Calculated properties

HISS gives interstitial H near the interface of SiO2 on 4H-SiC(11-20) (4.3 Å into the amorphous SiO2 from interface 1, bonded to 1 O at charge +1, bonded to 1 Si at charge -1) (remark: one site in one model; not converged with the cell's size; the same calculation in HSE06 missed its lab check) a defect level (+1/-1) above E_V of 4H-SiC of 2.79 eV.